Computed values

A neutral missing Ga atom (VGa) (4-fold site) in GaI2 (gallium iodide) [C2, #5] (48 atoms/cell) was studied in HSE06, where its mean outward NN displacement Δr around the defect equals -0.112 angstrom and its maximum atomic displacement in the host lattice equals 2.445 angstrom.
A vanadium substitutional on Ta in TaMoN (tantalum molybdenum nitride) [P4/nmm, #129] (1 out of 8) was studied in PBEsol, where its energy of substitution equals 0.5 eV.
Within HSE06, Ba4SiCl4 [C2/m, #12] is found to have a volume per atom of 41 Å³/atom.
The (11-20) face of Hf2ZrTiN4 (hafnium zirconium titanium nitride) [R-3m, #166] (t_film = 4.7 Å) was studied in rev-vdW-DF2, where its near-Fermi-level density of states (DOS, window half-width ≈ 0.2 eV) equals 0.620 states/eV per atom.
Within LDA, I substituting for S (site 2 of 3) in Pb8S7Se [Cmmm] (1 in 14) is found to have a calculated energy gap between occupied and unoccupied states of 0.000 eV.
Re substituting for Hf in 1T-HfSe2 [P-3m1] (1 in 18) was studied in r2SCAN+rVV10, where its net μ_spin per cell equals 3 μ_B and its maximum local spin moment equals 2.041 μ_B.
A neutral missing Br atom (VBr) in a sheet of LuH2Br (32 atoms/cell) was studied in LDA (remark: doubtful: the moment doesn't fit the electron count, so bands are partly filled on this k-mesh), where its calculated largest gap near EF equals 0.452 eV and its calculated energy gap between occupied and unoccupied states equals 0.000 eV.
The (100) face of NiBi intermetallic [Cmcm, #63] (t_film = 3.7 Å) was studied in PBEsol (remark: doubtful), where its near-Fermi-level density of states (DOS, window half-width ≈ 0.2 eV) equals 0.754 states/eV per atom.
The (11-20) surface of LaRuCo2 [R3m] (6.2 Å film) was studied in r2SCAN+rVV10, where its near-Fermi-level density of states (DOS, window half-width ≈ 0.2 eV) equals 0.654 states/eV per atom, its spin polarisation of the electronic states near the Fermi level equals -21.00 % and its maximum local spin moment equals 2.077 μ_B.
The (010) face of ZrMnGe (zirconium manganese germanide) [Pnma, #62] (t_film = 7.4 Å) was studied in r²SCAN, where its magnetization M equals 1.0 μB per atom.
Within rev-vdW-DF2, a 2D form of Ge2SeTe [Pmc2_1, #26] (3 layers thick) (remark: doubtful: the cells may differ in a second way, such as a distortion that only some of them made, so their differences needn't come from the stated change) is found to have an energy of cleavage of 0.5 J/m^2.
An As substitutional on S (AsS) in Rb2TaSCl5 [I4mm, #107] (1 out of 4) was studied in PBEsol, where its energy of substitution equals 3.2 eV.
Within vdW-DF3-opt1, the (110) face of B2 YAl (t_film = 5.0 Å) is found to have a near-Fermi-level density of states (DOS, window half-width ≈ 0.2 eV) of 0.797 states/eV per atom.
ScIn3GaN5 (scandium indium gallium nitride) [R3m, #160] was studied in r²SCAN, where its ΔEf equals -0.5 eV per atom.
Within BLYP, a neutral native Si interstitial (Si_i) in SrLaSi3 (strontium lanthanum silicide) [Cmcm, #63] (30 atoms/cell) is found to have a near-Fermi-level density of states (DOS, window half-width ≈ 0.4 eV) of 0.518 states/eV per atom.
Within vdW-DF-cx, the (100) surface of Sr2Pd [I4/mcm] (14.9 Å film) (remark: doubtful: it includes the strain energy of another functional's geometry) is found to have a surface formation energy of 0.5 J/m^2.